We ran hybrid DFT (HSE06) on a random substitutional alloy of SnSTe (10% Te) (space group Pnma, no. 62) and found that its band gap to the lowest conduction state at the zone centre (Γ) is 1.37 eV. We ran hybrid DFT (HSE06) on a random substitutional alloy of SnSeTe (90% Te) (space group Pnma, no. 62) and found that its separation between the VBM and the conduction-band edge close to wave vector (0, 0.3, 0.24) is 0.86 eV, its separation between the VBM and the conduction-band edge close to wave vector (0, 0.22, 0) is 0.92 eV and its separation between the VBM and the conduction-band edge close to wave vector (0, 0.32, 0) is 0.94 eV.